Computed values

WC run on ScTaO4 (space group I-4m2) finished: theoretical smallest direct gap = 2.996 eV
PBEsol run on RbScTe2 (space group P6_3/mmc), +1.6% biaxial strain in the (0001) plane, other dimensions held finished: energy relative to the unstrained cell = 3.842 meV/atom, mean in-plane stress, positive in tension = 1.136 GPa